## tetragonal Y₈Sn₅Ge (I-4, No. 82)
r²SCAN results
ΔHf: -0.90 eV/atom

## rhombohedral Pt₂Te₂Se (R-3m, No. 166)
r2SCAN+rVV10 results
ΔHf: -0.40 eV/atom

## orthorhombic TiCuGa (Imma, No. 74)
r²SCAN results
ΔHf: -0.38 eV/atom

## rhombohedral C₂₁H₂₁ClO₃Sn (R3, No. 146)
r2SCAN+rVV10 results
ΔHf: -0.12 eV/atom